| Crystal | Symmetry | Method | Remark | Total magnetic moment per atom [μB per atom] |
|---|---|---|---|---|
| NbGe5 | P-1 | r2SCAN | - | 0.00 |
| Sc2Re | I4/mmm | r2SCAN | - | 0.00 |
| CsMn2SbBr2 | Pnma | r2SCAN | - | 0.00 |
| TiTaB2N | P3m1 | PBEsol | - | 0.00 |
| ScSb3Te6 | Pm | r2SCAN+rVV10 | - | 0.00 |
| W3O8 | C2/m | r2SCAN+U | - | 0.00 |
| RaTe3 | P42/ncm | r2SCAN+rVV10 | - | 0.00 |
| Fe2AlSn | P4/nmm | r2SCAN | the magnetic order is undecided | 1.20 |